First-principles data

A Cu_{Pd} center in rhombohedral CaPd2NiGa4 (R-3m, #166) (1 in every 8 substituted) was studied in DFT-PBEsol, where its near-Fermi-level density of states (DOS, window half-width ≈ 0.4 eV) equals 0.391 states/eV per atom.
Within rev-vdW-DF2, a Zr_{La} center in tetragonal LaRuPdSi2 (I-4m2, #119) (1 in every 9 substituted) is found to have a near-Fermi-level density of states (DOS, window half-width ≈ 0.4 eV) of 0.540 states/eV per atom.
Within hybrid DFT (HSE06), a W_{Ti} center (site 3 of 3) in monoclinic Ti3PtSi4 (Pm, #6) (1 in every 12 substituted) is found to have a near-Fermi-level density of states (DOS, window half-width ≈ 0.4 eV) of 0.395 states/eV per atom.
Within DFT (r2SCAN), a neutral Ti_{Cr} center in rhombohedral ZrTi3CrC5 (R3m, #160) (40-atom simulation cell) is found to have a near-Fermi-level density of states (DOS, window half-width ≈ 0.4 eV) of 0.229 states/eV per atom, a spin polarization around the Fermi energy of 34.42 %, a total spin magnetic moment of the cell of 4.756 Bohr magnetons and a largest atomic spin magnetic moment of 1.809 Bohr magnetons.
A neutral V_{Ga} center (site 3 of 4) in tetragonal Y2AgGa9 (P4/mmm, #123) (24-atom simulation cell) was studied in DFT-PBEsol, where its near-Fermi-level density of states (DOS, window half-width ≈ 0.4 eV) equals 0.339 states/eV per atom.
Within DFT (r2SCAN), a Cl_{N} center (next to 2 Hf, 1 Nb and 3 Zr) in monoclinic HfZr2NbN4 (P2/m, #10) (1 in every 16 substituted) is found to have a near-Fermi-level density of states (DOS, window half-width ≈ 0.4 eV) of 0.314 states/eV per atom.
A Re_{Nb} center in cubic NbIr3 (Pm-3m, #221) (1 in every 8 substituted) was studied in TASK, where its near-Fermi-level density of states (DOS, window half-width ≈ 0.4 eV) equals 0.406 states/eV per atom.
Within DFT (r2SCAN), a neutral V_{Pt} center (site 2 of 5) in tetragonal Mg3WPt12 (P4/mmm, #123) (32-atom simulation cell) is found to have a near-Fermi-level density of states (DOS, window half-width ≈ 0.4 eV) of 0.644 states/eV per atom.
Within DFT-PBEsol, a neutral V_{N} center (site 1 of 3) in monoclinic Hf3Zr3CN3 (Cm, #8) (30-atom simulation cell) is found to have a near-Fermi-level density of states (DOS, window half-width ≈ 0.4 eV) of 0.560 states/eV per atom.
Within optB86b-vdW, triclinic Ta2NbMo2S10 (P1, #1) is found to have a near-Fermi-level density of states (DOS, window half-width ≈ 0.4 eV) of 0.429 states/eV per atom.
Within HSE03, monoclinic La2Pt3Zn2 (P2_1/m, #11) is found to have a near-Fermi-level density of states (DOS, window half-width ≈ 0.4 eV) of 0.450 states/eV per atom.
monoclinic In4NAs2Sb (Cm, #8) was studied in BEEF-vdW, where its near-Fermi-level density of states (DOS, window half-width ≈ 0.4 eV) equals 0.140 states/eV per atom.